HISS predicts that the (010) face of Y4N2S2Se [C2/m] (7.6 Å slab) has an ionization potential of 5.35 eV.

DFT-PBEsol gives the (010) face of Y3NdS6 [P2_1/m] (5.9 Å slab) a maximum local spin moment of 3.046 μB.